Simulation summary

r2SCAN gives NaAgSe (sodium silver selenide) (P4/nmm, No. 129) (1:1 superlattice) a hole mass (harmonic mean over directions) of 0.394 m_e.
SCAN predicts that InBN2 (P3m1, No. 156) has a hole mass (harmonic mean over directions) of 0.410 m_e.
PBE+D3 predicts that zinc-blende GaP (F-43m, No. 216) has a hole mass (harmonic mean over directions) of 0.205 m_e. Experiment gives it a hole mass of 0.67 m_e (sphalerite).
PBE predicts that InGaSeS (P21, No. 4) (2:2 superlattice) has a hole mass (harmonic mean over directions) of 0.442 m_e.
LDA predicts that orthorhombic CaBr2 has a hole mass (harmonic mean over directions) of 0.818 m_e.
PBEsol predicts that YNbO4 (yttrium niobium oxide) (I-4m2, No. 119) has a hole mass (harmonic mean over directions) of 2.800 m_e.
PBE gives ordered InI0.5Br0.5 (Amm2, No. 38) (3:3 superlattice) a hole mass (harmonic mean over directions) of 0.232 m_e.
r2SCAN predicts that SiGeC6 (P-4m2) (1 + 1 superlattice) has a hole mass (harmonic mean over directions) of 0.409 m_e.